gaseous Co(dmp)2, dmp: 3-dimethylaminopropyl by ωB97M-V//PBE0-D3(BJ) (remark: a ground state's spin is unsure) => energy of the quartet relative to the doublet 4.9 kJ/mol
a-ZrO2/a-Al2O3 stack, O atom (bonded to 3 Al at 1.77 to 2.04 Å and 1 Zr at 2.76 Å; 2.4 Å from the defect's centre; 1.6 Å into the amorphous Al2O3 from the interface) at an O vacancy (charge +2; 0.3 Å into the amorphous Al2O3 from the interface) in a stack by PBEsol ΔSCF on HSE06 geometries (remark: atoms' shifts narrowly missed their lab check; one small model of the interface; includes a wider rearrangement of the stack; atoms move off their sites; the defect has rebonded away from its first site; not converged with the cell's size) => EB(O 1s, with defect) − EB(O 1s, same atom without defect) 0.30 eV, O 1s ΔBE, initial-state part (with defect minus without, same atom) 0.48 eV
amorphous Ga-Zn oxide (Ga:Zn = 1:5), Ga atom (neighbours O at 1.84, 1.85 and 1.89 Å; nearest metal Zn at 2.93 Å; 1.84 Å from the defect) with the most spin in its sphere at an O vacancy (charge +1; the missing O was bonded to 1 Ga and 2 Zn; nearest metals Ga at 1.8 Å, Zn at 2.0 Å, Zn at 2.7 Å, Zn at 2.8 Å and Zn at 2.8 Å) by LAK on r2SCAN geometries (remark: a learned potential made the glass; this form is never the stable one in HSE06) => site-projected s spin magnetisation (PAW sphere) 0.097 electrons, p component of the local spin magnetization in the PAW sphere 0.096 electrons, local d spin magnetization in the PAW sphere 0.006 electrons
amorphous InGaZnO4, In atom (with a share of the trapped electrons; neighbours O at 2.15, 2.17, 2.27 and 2.35 Å; nearest metal Zn at 2.69 Å; 3.96 Å from the defect) at interstitial H (charge -1; as a hydroxyl; nearest metals Ga at 2.3 Å, Ga at 2.4 Å, Ga at 2.7 Å, Zn at 2.7 Å and Zn at 2.7 Å) by r2SCAN (remark: a learned potential made the glass; the structure isn't a minimum in HSE06; it may ionize in a larger cell; metals trap two of the electrons, and in HSE06 such forms are almost never as stable as charge +1; includes a lasting rearrangement of the glass) => increase in s-electron count within the atomic sphere relative to the same atom without the defect 0.17